[PBEsol ΔSCF on r2SCAN geometries] 2H-tungsten diselenide, complex of an O-for-Se substitution and a missing Se atom, 2H polytype, at the measured lattice, charge 0, atom: W with 1 O at 2.05 Å and 4 Se at 2.53 to 2.54 Å, 2.1 Å from the defect (remark: such values missed their lab check, which had only other elements): W 4f core-level shift (CLS) referenced to the ideal bulk crystal = 0.20 eV